Computed values

formula  case  functional  remark  result
damiaoite (PtIn2)  -  r2SCAN  not checked against measurements  total Fermi surface area, summed over both spins 32.2 Å⁻²; ⟨vF⟩ 12.3 ×10⁵ m/s; density of states at the Fermi level 0.368 states/(eV atom)
gas-phase reaction Hf(N(CH3)2)3Cp + C6H5OH → Hf(OC6H5)(N(CH3)2)2Cp + HN(CH3)2  second reactant: a molecular model of a phenolic hydroxyl; surface modeled: an oxidised carbon mask, or a resist  ωB97X-D3(BJ)  -  molar reaction entropy ΔrS at T = 298 K and p = 1 bar -7.4 J/(mol K); ΔZPE of reaction 2.2 kJ/mol
dried amorphous SiO2, with strained, exposed Si and 1.4 free OH per nm²  GeH4 adsorbed, 1.45 nm² cell  transition-state theory on ωB97M-V//r2SCAN+rVV10  not checked against measurements; one patch of a glass that a learned potential made; the slab has a lower form  Arrhenius activation energy of molecular desorption at 250 °C 0.23 eV; log10 of the molecular desorption rate constant in s⁻¹ at 150 °C 11.2; log10 of the molecular desorption rate constant in s⁻¹ at 250 °C 11.8; log10 of the molecular desorption rate constant in s⁻¹ at 350 °C 12.1; log10 of the molecular desorption rate constant in s⁻¹ at 450 °C 12.4
amorphous InGaZnO4 (a-InGaZnO4)  In atom (neighbours O at 2.02, 2.10, 2.16, 2.17 and 2.22 Å; nearest metal Ga at 2.92 Å; 2.42 Å from the defect) at an O vacancy (charge +2; the missing O was bonded to 3 In and 1 Ga; nearest metals Ga at 2.1 Å, In at 2.3 Å, In at 2.4 Å, In at 2.5 Å and Zn at 3.1 Å)  LAK ΔSCF on r2SCAN geometries  not checked against measurements; a learned potential made the glass; includes a lasting rearrangement of the glass; without the cell's charged background, about 0.2 eV higher per unit of positive charge  ΔEB(In 3d) with respect to the pristine-film In average 0.40 eV